{"formula": "kesterite Ag2ZnGeS4", "xc": "r2SCAN", "LTC in the direction of easiest heat flow at 300 K from the phonon Boltzmann equation at the r2SCAN level [W/(m·K)]": 0.74}